{"formula": "orthorhombic MgCd₂ZnS₂O₂", "sg": "#38", "xc": "MACE-MPA-0 (machine-learned potential)", "K_0 [GPa]": 71}
{"formula": "rhombohedral Cd₂Zn₅O₇", "sg": "#160", "xc": "PBE", "K_0 [GPa]": 114}
{"formula": "orthorhombic ordered In₀.₅Sc₀.₅N", "sg": "#59", "xc": "PET-MAD-S 1.6 (machine-learned potential)", "K_0 [GPa]": 192}
{"formula": "tetragonal TiZrCN", "sg": "#99", "xc": "SevenNet-0 (machine-learned potential)", "K_0 [GPa]": 241}
{"formula": "Ge3Si3N8", "sg": "Cc", "xc": "PBE", "K_0 [GPa]": 191}
{"formula": "tetragonal InSb", "sg": "#123", "xc": "PBE", "K_0 [GPa]": 45, "experimental value": "InSb (zincblende, F-43m): bulk modulus 47 GPa"}
{"formula": "monoclinic InGaAlN₃", "sg": "#4", "xc": "SevenNet-l3i5 (machine-learned potential)", "K_0 [GPa]": 159}
{"formula": "Cs2Zn2B2As3PO16", "sg": "P1", "xc": "MACE-MPA-0 (machine-learned potential)", "K_0 [GPa]": 24}
{"formula": "trigonal In₂AlP₂Sb", "sg": "#164", "xc": "PBEsol", "K_0 [GPa]": 75}
{"formula": "HfTaTiVSi8", "sg": "Cm", "xc": "PET-MAD-S 1.6 (machine-learned potential)", "K_0 [GPa]": 139}
{"formula": "orthorhombic ordered Hf₀.₅Ti₀.₅Si₂", "sg": "#38", "xc": "PET-OMAD-S (machine-learned potential)", "K_0 [GPa]": 133}
{"formula": "Pt3S2Se4", "sg": "C2/m", "xc": "PBEsol", "K_0 [GPa]": 54}
{"formula": "MnIrGe2", "sg": "P6/mmm", "xc": "MACE-MPA-0 (machine-learned potential)", "K_0 [GPa]": 136}
{"formula": "tetragonal Zr₄Ti₄N₅", "sg": "#115", "xc": "PET-MAD-S 1.6 (machine-learned potential)", "K_0 [GPa]": 183}
{"formula": "hexagonal ordered Mg₁.₅Zn₀.₅In", "sg": "#189", "xc": "r2SCAN", "K_0 [GPa]": 47}
{"formula": "tetragonal Zr₃CN₂", "sg": "#139", "xc": "PBE", "K_0 [GPa]": 240}
{"formula": "orthorhombic HfZr₂Ti₃NiAl₂", "sg": "#38", "xc": "SevenNet-0 (machine-learned potential)", "K_0 [GPa]": 101}
{"formula": "IrCoPd2As2", "sg": "Pmn21", "xc": "PBE", "K_0 [GPa]": 170}
{"formula": "TiMoN2", "sg": "P-3m1", "xc": "MACE-MPA-0 (machine-learned potential)", "K_0 [GPa]": 360}
{"formula": "monoclinic FePtSi₂", "sg": "#4", "xc": "PET-OMat-S (machine-learned potential)", "K_0 [GPa]": 197}
{"formula": "orthorhombic Al₂In₂PAs₃", "sg": "#38", "xc": "SevenNet-l3i5 (machine-learned potential)", "K_0 [GPa]": 58}
{"formula": "orthorhombic Hf₃Ti₃Cr₂N₈", "sg": "#71", "xc": "PET-OMat-S (machine-learned potential)", "K_0 [GPa]": 247}
{"formula": "MgZnSi2O6", "sg": "R3", "xc": "rigid-ion Morse (force field)", "K_0 [GPa]": 194}
{"formula": "monoclinic In₂Al₃Ga₃N₂As₆", "sg": "#5", "xc": "PET-OMAD-S (machine-learned potential)", "K_0 [GPa]": 76}